| Crystal | Space group | Case | Method | Remark | Result |
|---|---|---|---|---|---|
| SrCu4Sb2 | R-3m, #166 | - | DFT (LDA) | without LO-TO splitting | top zone-centre optical mode 210 cm⁻¹ |
| Ir4PdPt3 | I4/mmm, #139 | - | HSEsol | - | cell volume per atom 14 Å3/atom |
| CdZn3Se3Te | Cm, #8 | - | DFT-PBEsol | - | hole effective mass m_h* harmonically averaged over directions 0.187 m₀; G_H 21.95 GPa; Hill-averaged Young's modulus 58.14 GPa; highest Gamma-point phonon wavenumber of the calculated cell 202.1 cm⁻¹; polycrystalline Poisson's ratio ν (Hill average) 0.324; polycrystalline P-wave velocity 3.892 km/s |
| NaBiSn2O6 | R3, #146 | - | DFT-r2SCAN | - | softest optical mode frequency at q = 0 (negative if unstable) 122.5 cm⁻¹ |
| ScPdCu2Ni2 | Imm2, #44 | - | DFT-r2SCAN | - | formation energy from the elements -0.4 eV/atom |
| Na2Rh | Fm-3m | - | PET-OMat-S (machine-learned potential) | - | stiffness matrix element C11 19.19 GPa; stiffness matrix element C12 12.88 GPa; stiffness matrix element C44 -2.33 GPa |
| Co2HfSi2 | I4/mmm, #139 | under biaxial strain of +1% in the (110) plane | DFT-HSE06 | - | DOS within ~0.2 eV of E_F 0.288 states/eV per atom; total energy per atom referenced to zero strain 3.626 meV atom⁻¹; mean in-plane normal stress in the tension-positive convention 4.466 GPa |
| TiAl3Co4 | Im-3m, #229 | - | DFT-PBEsol | - | formation energy from the elements -0.6 eV/atom |
| Hf5Cr | P4/mmm, #123 | - | DFT-r2SCAN | - | cell volume per atom 21 Å3/atom |
| TaW2Mo5 | I4/mmm, #139 | - | DFT-PBEsol | - | calculated electronic band gap 0.0 eV |
| Mn2BiS | R-3m, #166 | - | SevenNet-l3i5 (machine-learned potential) | - | cell volume per atom 18 Å3/atom |
| Cs3Sc2AlSb3H3 | R3, #146 | - | DFT-PBEsol | - | formation energy from the elements -0.4 eV/atom |